DFT results

[PBEsol] SnLa2O, (001) slab, film thickness ~9 Å, plane indexed on the ordered lattice, Lu replacing the outermost La atoms: density of states within about 0.2 eV of the Fermi energy = 0.277 states/eV per atom